Calculated properties

HSE06 hybrid DFT gives α-uranium oxytetrafluoride (10$\bar{1}$0) (O termination above half a layer of F and U, from the bulk band edges) a VBM depth below vacuum of 10.55 eV.
r2SCAN meta-GGA predicts that the (001) surface of Sc6Ni5 [Immm] (ending in half a plane of Sc2Ni over Sc2Ni and Ni) has a workfunction of 3.07 eV.